HSE06 gives O₅RhSc₂ [C2/c, monoclinic] a calculated minimum direct band gap of 1.76 eV and a ρ_calc of 4.92 g cm⁻³. r2SCAN gives Ge₃ScZn₂ [P3m1, trigonal] a cell volume per atom of 19 Å^3/atom.